Computed values

a-C:H with 36 at.% H (modeled as C$_{96}$H$_{54}$), reaction C=C + HBr → C(Br)-CH of one molecule with one C=C bond, at one 1.34 Å bond picked as typical, with the attacked C bonded to 1 H and 2 C, and the double bond's other C to 3 C at angles of 114° and 123° to the bond, at the transition state by r²SCAN+rVV10 (remark: the glass is a bond-switching model; the highest of 2 saddles) -> imaginary-mode wavenumber with the rest of the host held rigid 51 cm^-1, distance from the attacked C to the double bond's other C 1.48 Å, distance between the attacked C and the Br of the molecule 2.47 Å, distance between the Br of the molecule and the transferred H 2.23 Å, distance from the double bond's other C to the transferred H 1.08 Å
organosilicate glass (SiCOH) with CH3/Si = 1 (Si$_{22}$C$_{22}$O$_{33}$H$_{66}$ model), reaction Si-CH3 + H2S → Si-SH + CH4 of one molecule with one Si-CH3 bond, at one 1.85 Å bond picked for a low product, with the attacked Si bonded to 2 O and 2 C, and the leaving C to 3 H and 1 Si at angles of 111°, 111° and 112° to the bond, at the transition state by r²SCAN+rVV10 (remark: the glass is a bond-switching model) -> imaginary-mode wavenumber with the rest of the host held rigid 864 cm^-1, Si–C distance for the scissile bond (attacked to departing atom) 2.21 Å, distance between the attacked Si and the S of the molecule 2.85 Å, distance between the S of the molecule and the transferred H 1.79 Å, C(leaving)–H(transferred) distance 1.31 Å
ZrSiO$_4$ in non-crystalline form, reaction Si-O + H2 → Si-H + H-O of one molecule with one Si-O bond, at the TS of a bond of 1.67 Å taken as typical, attacked Si having 4 O neighbours, leaving O having 1 Si and 2 Zr neighbours at 126° and 129° from the bond by r²SCAN+rVV10 (remark: a learned potential made the glass) -> imaginary-mode wavenumber with the rest of the host held rigid 410 cm^-1, Si–O distance for the scissile bond (attacked to departing atom) 2.60 Å, Si–H distance (attacked atom to the molecule's attacking atom) 1.71 Å, distance between the attacking H of the molecule and the transferred H 0.84 Å, O(leaving)–H(transferred) distance 1.47 Å
TiO$_2$ in non-crystalline form, reaction Ti-O + HCl → Ti-Cl + H-O of one molecule with one Ti-O bond, transition state at one 1.92 Å bond chosen for its low TS energy, attacked Ti coordinated by 5 O, leaving O by 3 Ti at 101° and 131° to that bond by r²SCAN+rVV10 (remark: a learned potential made the glass; the attacked bond doesn't fully break) -> imaginary-mode wavenumber with the rest of the host held rigid 177 cm^-1, Ti–O distance for the scissile bond (attacked to departing atom) 2.01 Å, distance between the attacked Ti and the Cl of the molecule 3.13 Å, distance between the Cl of the molecule and the transferred H 1.43 Å, O(leaving)–H(transferred) distance 1.40 Å
hydrogenated amorphous silicon, with 10% H (modelled as H12Si108), reaction Si-H + HBr → Si-Br + H2 of one molecule with one Si-H bond, at one 1.5 Å bond picked as typical, with the attacked Si bonded to H at 1.50, Si at 2.33, Si at 2.35 and Si at 2.48 Å, and the leaving H to 1 Si, at the transition state by r²SCAN+rVV10 (remark: a learned potential made the glass) -> imaginary-mode wavenumber with the rest of the host held rigid 146 cm^-1, Si–H distance for the scissile bond (attacked to departing atom) 1.74 Å, distance between the attacked Si and the Br of the molecule 3.00 Å, distance between the Br of the molecule and the transferred H 1.94 Å, distance d between the departing hydrogen and the hydrogen being transferred 0.87 Å
GeS$_2$ in non-crystalline form, reaction Ge-S + HCl → Ge-Cl + H-S of one molecule with one Ge-S bond, TS structure for a 2.27 Å scissile bond chosen as representative, where the attacked germanium has 4 S ligands and the leaving sulfur binds 2 Ge at 82° to the bond by r²SCAN+rVV10 (remark: a learned potential made the glass; a higher saddle may lie on the way) -> imaginary-mode wavenumber with the rest of the host held rigid 100 cm^-1, Ge–S distance for the scissile bond (attacked to departing atom) 2.45 Å, distance between the attacked Ge and the Cl of the molecule 2.56 Å, distance between the Cl of the molecule and the transferred H 2.18 Å, S(leaving)–H(transferred) distance 1.37 Å
carbon-bridged OSG (SiCOH) with bridging CH$_2$:O = 1:3 (model Si$_{32}$C$_{16}$O$_{48}$H$_{32}$), reaction Si-C + HBr → Si-Br + H-C of one molecule with one Si-C bond, at one 1.87 Å bond picked for a low product, with the attacked Si bonded to 2 O and 2 C, and the leaving C to 2 H and 2 Si at angles of 103°, 114° and 116° to the bond, at the transition state by r²SCAN+rVV10 (remark: the glass is a bond-switching model; other bonds change too) -> imaginary-mode wavenumber with the rest of the host held rigid 685 cm^-1, Si–C distance for the scissile bond (attacked to departing atom) 2.16 Å, distance between the attacked Si and the Br of the molecule 2.39 Å, distance between the Br of the molecule and the transferred H 3.57 Å, C(leaving)–H(transferred) distance 1.65 Å
GeO$_2$ in non-crystalline form, reaction Ge-O + HCl → Ge-Cl + H-O of one molecule with one Ge-O bond, TS structure for a 1.75 Å scissile bond chosen as representative, where the attacked germanium has 4 O ligands and the leaving oxygen binds 2 Ge at 126° to the bond by r²SCAN+rVV10 (remark: a learned potential made the glass; the highest of 2 saddles) -> imaginary-mode wavenumber with the rest of the host held rigid 202 cm^-1, Ge–O distance for the scissile bond (attacked to departing atom) 1.89 Å, distance between the attacked Ge and the Cl of the molecule 2.56 Å, distance between the Cl of the molecule and the transferred H 1.68 Å, O(leaving)–H(transferred) distance 1.11 Å
a-SiOCN (11 at.% H, Si$_{40}$O$_{40}$N$_{18}$C$_{10}$H$_{14}$ supercell), reaction Si-C + H2S → Si-SH + H-C of one molecule with one Si-C bond, at one 2.03 Å bond picked for a low transition state, with the attacked Si bonded to 1 O, 1 N and 2 C, and the leaving C to 4 Si at angles of 99°, 115° and 116° to the bond, at the transition state by r²SCAN+rVV10 (remark: the glass is a bond-switching model; the highest of 2 saddles) -> imaginary-mode wavenumber with the rest of the host held rigid 370 cm^-1, Si–C distance for the scissile bond (attacked to departing atom) 2.38 Å, distance between the attacked Si and the S of the molecule 3.31 Å, distance between the S of the molecule and the transferred H 2.04 Å, C(leaving)–H(transferred) distance 1.28 Å